DFT results

a free-standing (001) film of 6 cation layers cut from polar orthorhombic (Pca21) Hf0.5Zr0.5O2 (polar axis c, Hf and Zr in alternate planes, 1×2 cell, with 2 × (OH⁻ added on the positive face and H⁺ added on the negative face), doped with 2 N for O and 1 O vacancy per 53 Å² cell, dopants in the outermost cation layer at the polarization's positive face) was studied in PBEsol on r2SCAN+rVV10 geometries (remark: the same calculation in r2SCAN+rVV10 missed its lab check; includes a lasting rearrangement of the host; includes the doped film's leaving its phase with the dopants in the middle), where its ΔE_seg referenced to the centre of the slab (negative favours segregation) equals -0.301 eV per N. Within PBEsol on r2SCAN+rVV10 geometries, a free-standing (001) film of 6 cation layers cut from monoclinic (P21/c) HfO2 (2×1 cell, bare, doped with 2 N for O and 1 O vacancy per 53 Å² cell, dopants in the outermost cation layer) (remark: the same calculation in r2SCAN+rVV10 missed its lab check) is found to have a ΔE_seg referenced to the centre of the slab (negative favours segregation) of -0.734 eV per N. a free-standing (100) film of 6 cation layers cut from polar orthorhombic (Pca21) ZrO2 (polar axis c, 1×2 cell, bare, doped with 2 N for O and 1 O vacancy per 51 Å² cell, dopants in the outermost cation layer) was studied in PBEsol on r2SCAN+rVV10 geometries (remark: the same calculation in r2SCAN+rVV10 missed its lab check; the doped film is only metastable; the doped film is only metastable with the dopants in the middle), where its ΔE_seg referenced to the centre of the slab (negative favours segregation) equals -0.306 eV per N.